We ran PET-OMAD-S+D3(BJ) (machine-learned potential) on AlGa3S4Br4 [Cm] and found that its lowest zone-center optical phonon frequency (negative if imaginary) is 42.76 1/cm.
We ran DFT (PBEsol) on TiV2AlC2 [P63/mmc] and found that its lowest zone-center optical phonon frequency (negative if imaginary) is 88.32 1/cm.
When tetragonal CdMnNi6 [P4/mmm] is calculated with SevenNet-l3i5 (machine-learned potential), the lowest zone-center optical phonon frequency (negative if imaginary) is 108.1 1/cm.
We ran PET-OMat-S (machine-learned potential) on trigonal Au2In2Pd [P-3m1] and found that its lowest zone-center optical phonon frequency (negative if imaginary) is 38.88 1/cm.
We ran MACE-MPA-0 (machine-learned potential) on tetragonal GeIn2O6Zn [P4/mmm] and found that its lowest zone-center optical phonon frequency (negative if imaginary) is -289.6 1/cm.
When hexagonal Ga2La [P6/mmm] (-2% strain applied along the [1-100] axis) is calculated with SG4, the lowest zone-center optical phonon frequency (negative if imaginary) is 66.40 1/cm.
When hexagonal BaPb2Rh3 [P6/mmm] is calculated with PET-OMAD-S (machine-learned potential), the lowest zone-center optical phonon frequency (negative if imaginary) is -26.85 1/cm.
We ran SevenNet-l3i5 (machine-learned potential) on tetragonal BaCrLi2O4 [I-42m] and found that its lowest zone-center optical phonon frequency (negative if imaginary) is 118.8 1/cm.